DFT results

When an atomically thin sheet of Se₂V (Cmce) (2 layers) is calculated with HSE06+D3(BJ), the maximum local spin moment is 1.353 μB. When Co₈Cu₂Ni (C2/m) is calculated with EAM (force field), the Voigt–Reuss–Hill shear modulus is 64.08 GPa, the Hill Young's modulus E_H is 170.6 GPa, the ω_max(Γ) of the simulation cell is 297.1 1/cm, the ν_H is 0.332, the longitudinal wave speed c_L in a polycrystal is 5.366 km s⁻¹ and the S-wave velocity of the polycrystalline material is 2.694 km s⁻¹. Measurements on CoFe (Pm-3m) find an ordered moment of 2.8 μB (for Fe, ordered alloy, approximate, neutron diffraction and magnetization). When CoFe (P6̄m2) is calculated with r2SCAN+rVV10, the electronic DOS in a window of about ±0.4 eV centered on the Fermi energy is 0.977 states/eV per atom, the spin polarization ratio near the Fermi energy is -73.85 % and the maximum local spin moment is 2.742 μB. We ran rev-vdW-DF2 on W_Pd in 1T-PdTe₂ (1 in 9) (remark: doubtful: a missing or small moment may come from starting with too little spin, or none) and found that its substitution energy is 2.23 eV. When FeInZr₂ (110) (P4/mmm) (4.4 Å film) is calculated with HSE06 hybrid DFT, the spin polarization ratio near the Fermi energy is 17.55 %. When Cu₂HgSnTe₄ (I4̄2m) is calculated with HSE06 hybrid DFT, the calculated max. energy gap near E_F is 0.449 eV and the calculated energy gap between occupied and unoccupied states is 0.449 eV. We ran WC on H₄PtSr (001) (Immm) (14.0 Å film) and found that its E_vac − E_VBM is 6.00 eV. We ran WC on neutral V_Cu in CuNi₄Ti (F4̄3m) (24-atom cell, from the pure elements) (remark: doubtful: it includes the strain energy of another functional's geometry) and found that its defect formation enthalpy ΔH_f is 2.02 eV. We ran PBEsol+SOC on the (110) surface of MnBiO4 (I41/amd) (5.1 Å film) and found that its net magnetic moment μ is 0.33 μ_B/atom. We ran MS-PBEl on the (010) surface of Y2Ni3B6 (Cmmm) (12.9 Å film) (remark: doubtful: it includes the strain energy of another functional's geometry) and found that its surface energy is 2.94 J/m2. We ran r2SCAN meta-GGA on Pd_Ag (next to 5 Ag, 4 Au and 3 In) in Ag₃Au₂In₂ (C2/m) (1 in 12) and found that its lattice parameter a is 9.749 Å, its unit cell dimension b is 4.070 Å, its c-axis lattice parameter is 6.609 Å, its average nearest-neighbor distance at the 12-coordinate dopant site is 2.948 Å and its ΔV/V (per-atom volumes) is -1.107 %. When Rh_Ir in IrNiSr₂ (R3m) (1 in 7) is calculated with vdW-DF-C09, the electronic DOS in a window of about ±0.4 eV centered on the Fermi energy is 1.169 states/eV per atom. We ran DFT (PBEsol) on AsSc₃Te (010) (P2₁/m) (3.9 Å film) and found that its electronic DOS in a window of about ±0.2 eV centered on the Fermi energy is 1.060 states/eV per atom. We ran r2SCAN meta-GGA on CuFePd₂ (110) (P4/mmm) (7.7 Å film) and found that its net magnetic moment μ is 0.95 μ_B/atom. We ran MACE-MPA-0 (machine-learned potential) on the (110) surface of Pt2Au (I4/mmm) (5.9 Å film) and found that its surface energy is 1.52 J/m2. We ran DFT (PBEsol) on Zn_Mn in Fe₂MnNi₅Pd₄ (P4/mmm) (1 in 4) and found that its electronic DOS in a window of about ±0.4 eV centered on the Fermi energy is 0.897 states/eV per atom, its spin polarization ratio near the Fermi energy is -38.72 %, its net spin magnetization integrated over the cell is 51.26 μB and its maximum local spin moment is 3.233 μB.